Simulation summary

VSe5 [Cmcm], compare: elements
functional: DFT-LDA
V_LDA: 21.97 Å3/atom
LDA formation energy: -0.348 eV per atom
maximum local magnetic moment (LDA): 0.00 μB